Compound  Space group  System  Method  Remark  Ionization potential (IP) [eV]
monoclinic I₄In₂Sr(110)  C2/m  film thickness 13.3 Å  rev-vdW-DF2  -  5.5
SrNiH6  R-3m  (11-20) surface, 11.6 Å film  LDA  -  5.7
rhombohedral Ca₂LuO₆Sb(11-20)  R-3  film thickness 5.7 Å  HSE06  -  6.3
orthorhombic Ag₂RaS₄Sn(010)  I222  film thickness 3.6 Å  SCAN+rVV10  -  6.0
trigonal N₂STh₂(11-20)  P-3m1  film thickness 12.0 Å  HISS+SOC  -  4.4
MgPb4S2Se3  R3m  (11-20) surface, 4.2 Å film  LDA  doubtful: the cells may differ in a second way, such as a distortion that only some of them made, so their differences needn't come from the stated change  5.2
monoclinic S₄TeZr  P2/m  two-dimensional crystal, number of layers: 1  EV93  -  5.6
monoclinic S₃SbSc  P2₁/m  two-dimensional crystal, number of layers: 1  HSE06+D3(BJ)  -  6.0
tetragonal gallium orthotantalate(110)  I4₁md  film thickness 11.6 Å  r2SCAN  -  8.4
In₄SSe₃  -  neutral vacant In site (site 8 of 8) in a sheet, supercell of 32 atoms  r2SCAN+rVV10  doubtful  6.0
RaPo  Fm-3m  (001) surface, 14.6 Å film  TASK  -  4.2
trigonal BeCl₆SbTl  P3  two-dimensional crystal, number of layers: 1  HSE06  doubtful  5.5
TlBr  Cmcm  sheet, 1 layer  HSE06  -  5.7
monoclinic HfSe₄Te  P2/m  two-dimensional crystal, number of layers: 1  rVV10  -  5.8
CsGaHg₂Se₄  -  (001) thin film, ~9 Å thick, indexed on the ordered crystal's axes, outermost Hg replaced by Cd  HSE06  -  6.1
tetragonal double perovskite strontium zinc tungstate(100)  -  film thickness 11.1 Å  HSE12s  -  6.8
gamma-tellurium(IV) oxide(100)  -  film thickness 10.7 Å  HISS  -  7.9
rhombohedral CdMgTe₅Zn₃(11-20)  R3m  film thickness 4.4 Å  PBEsol  -  5.5
AcOH  R-3m  (10-10) surface, 7.2 Å film  PBEsol  -  4.3
orthorhombic Ga₄InP₄Sb(100)  Imm2  film thickness 6.0 Å  HISS  -  5.8
PbSn2Te3  Immm  (010) surface, 15.9 Å film  HSE06  -  4.4
orthorhombic Ba₅Se₄Te(100)  Immm  film thickness 9.4 Å  BEEF-vdW  -  4.2
ZrRhAs  F-43m  (110) surface, 10.7 Å film  r2SCAN+rVV10  -  3.9
orthorhombic AlIn₂Sb₃(010)  Imm2  film thickness 20.3 Å  vdW-DF3-opt2  -  4.7